Computed values

compound; space group; theory; magnetic moment [Bohr magnetons per atom]
VPd2; Immm, #71; r²SCAN; 0.0